First-principles data

[RPBE on rescaled rev-vdW-DF2 geometries] substitutional Nb replacing one N atom at a depth of 2.1 Å beneath the TiN(100) surface (remark: the same calculation in rev-vdW-DF2 missed its lab check on pure metals; metastable, as a structure with a displaced host atom lies over 1 eV lower): substitutional energy of Nb in place of N (Nb from bulk Nb, N to NH3 gas − 3/2 H2) = 10.20 eV, seg. energy (ref. like site at depth 4.3 Å, negative favors this site) = 0.36 eV
[RPBE on rescaled rev-vdW-DF2 geometries] substitutional niobium impurity on a host site 0.7 Å below the stepped (211) face of iridium (remark: the same calculation in rev-vdW-DF2 missed its lab check on pure metals): reaction energy ΔE for host + Nb(s) → Nb-substituted host + Ir(s) = -1.94 eV, seg. energy (ref. like site at depth 4.6 Å, negative favors this site) = -0.13 eV
[r2SCAN+rVV10 on rescaled rev-vdW-DF2 geometries] single Rh-for-Al substitution in the terminating Al plane of Al3Ti(110) (remark: the same calculation in rev-vdW-DF2 missed its lab check on pure metals): reaction energy ΔE for host + Rh(s) → Rh-substituted host + Al(s) = -0.09 eV, seg. energy (ref. like site at depth 5.4 Å, negative favors this site) = 0.16 eV
[rev-vdW-DF2] Ru(10-11) with one Ru atom 4.4 Å below the surface replaced by Pt (remark: this method missed its lab check on pure metals): reaction energy ΔE for host + Pt(s) → Pt-substituted host + Ru(s) = -0.02 eV